First-principles data

## NbO5V (P-1, triclinic)
SevenNet-0+D3(BJ) (machine-learned potential) results
mean atomic volume: 11 Å3/atom

## CdMg4Te6Zn (Cm, monoclinic)
r²SCAN results
directional harmonic mean hole mass ⟨1/m_h*⟩⁻¹: 0.517 m₀
enthalpy of mixing ΔH_mix from the Cm end members CdZn5Te6 and CdMg5Te6: 8.537 meV atom⁻¹

## ordered InP0.6Sb0.4 (C2, monoclinic), (100) surface plane, 14.5-Å-thick slab
r²SCAN results
EA: 3.4 eV

## Hf4Ru7Si6 (Im-3m, cubic)
HSE03 results
N(E) within ~0.4 eV of E_F: 0.328 states/eV per atom

## Co6Cu (C2/m, monoclinic)
HSE results
total magnetic moment per atom: 1.6 Bohr magnetons per atom

## TaWS4 (P-6m2), neutral S vacancy (next to 3 Ta), 24-atom cell, from the pure elements
r²SCAN+D3(BJ) results
E_form: 3.0 eV

## orthorhombic perovskite calcium zirconate, point defect Er_Ca, 1 out of 8
GGA-PBEsol results
total spin moment per cell: 2.084 μ_B
maximum local spin moment: 2.349 μ_B

## MoN3Ta2 (P-6m2, hexagonal), (11-20) surface plane, 5.8-Å-thick slab
HISS results
vacuum work function: 4.7 eV